rev-vdW-DF2 run on CH3N(CH2)CH2* on Pt(111) finished: shortest bond from adsorbate C to surface Pt = 2.06 Å, shortest bond from adsorbate N to surface Pt = 2.18 Å, C-N bond length within the adsorbate = 1.48 Å